First-principles data

crystal	system	method	remark	electronic energy of TS4 relative to separated reactants, 2 H transfers [kJ mol⁻¹]	E(adduct INT4) − E(separated reactants) [kJ mol⁻¹]	ΔEel(TS5, Si–N cleavage) vs. separated reactants [kJ mol⁻¹]	electronic energy of the product complex relative to the isolated reactants [kJ mol⁻¹]
HF/H3PO4 attack on the Si–N bond of Si(OSiH3)(NH2)2–NHSiH3 (SiON cluster model) in water	explicit solvation by 3 extra waters, 1 molar etchant in preassociated form, associative channel	ωB97M-V/SMD//B3LYP-D4	this method missed its lab check	-148.6	-211.0	-160.8	-176.6